Simulation summary

With HSE06-D3(BJ)//r²SCAN+rVV10 with a ωB97M-V cluster correction, we obtain for the etch step (*Si)2GeCl2 + Cl2(g) → (*Si)GeCl3 + *SiCl (Cl2 breaking the Ge-Si back bond; once the site has reacted with 1 Cl2; Ge in place of the reacting Si atom) on (2×1)-reconstructed Si(100) carrying one Cl on every dimer atom (surface area of 1.18 nm² per cell) (remark: not checked against measurements; includes the strain of a crowded layer) an adsorption energy of the reactant in the initial state, negative when bound of -0.17 eV and a reaction energy referenced to the separated reactants of -2.37 eV.